DFT results

## LaYBi2(11-20) surface (space group R-3m), 11.3 Å thick film
r2SCAN results
surface energy: 1.00 J/m²

## CsPrS2 (space group R-3m), (11-20) surface, 8.4 Å film
HSE06 results
net magnetic moment: 0.50 μB per atom

## BiAs5Sb2Se4Te8 (space group Pm)
r2SCAN+D3(BJ) results
formation energy: -0.06 eV per atom

## Ta3TiC3Si (space group Cm), (010) surface, 4.6 Å film
PBEsol results
mean distance to the nearest neighbour: 2.089 Å
distance between the film's outermost nuclei: 3.156 Å
shortest distance between two atoms: 1.963 Å

## Co4Ni5 (space group I4/mmm)
r2SCAN results
density of states within about 0.2 eV of the Fermi level: 0.901 states/eV per atom
spin polarisation near the Fermi level: -70.10 %
largest spin moment on one atom: 1.972 μB

## Zn12SiGe5O24 (space group P1)
r2SCAN results
formation energy: -1.83 eV per atom

## WPt9In2 (space group P4/mmm)
HISS results
density of states within about 0.4 eV of the Fermi level: 0.315 states/eV per atom

## Mg2SeTe (space group R-3m), (10-10) surface, 10.4 Å film
sX-LDA results
electron affinity: 4.16 eV

## WV2O6 (space group P4_2/mnm), In substituting for W, 1 in every 4 substituted
r2SCAN results
density of states within about 0.4 eV of the Fermi level: 0.318 states/eV per atom
spin polarisation near the Fermi level: 98.73 %
net spin moment of the cell: 13 μB
largest spin moment on one atom: 1.532 μB

## Nb4N3 (space group Fmmm)
PBEsol results
remark: doubtful: the k-mesh, or the interpolation on it, may be too coarse
lattice constant a: 6.151 Å
lattice constant b: 6.183 Å

## Ca2PtZn3Ga4 (space group P-4m2), Sr substituting for Ca, 1 in 8
r2SCAN results
lattice constant a: 4.216 Å
lattice constant c: 10.66 Å
mean distance from the doped site to its 16 nearest neighbours: 3.335 Å
change in volume per atom: 0.868 %

## Pd6Cu2Ge (space group P-62m)
PBEsol results
density of states within about 0.4 eV of the Fermi level: 0.643 states/eV per atom